Crystal	System	Method	Remark	ΔE for N transfer (film → electrode) [eV]
wurtzite-phase AlN(0001) film with top and bottom NiAl(110) electrodes shorted together	8 cation planes thick, CsCl-type NiAl strained to fit the film, abrupt single-domain model, polarized from bottom to top, with one N moved from the film's outermost layer into the electrode at the bottom interface, one per 42 Å², neutral cell	PBEsol with a finer k-mesh on r²SCAN+rVV10 geometries	not checked against measurements; the electrode is strained by up to 6.0%; an electrode reconstructed	3.47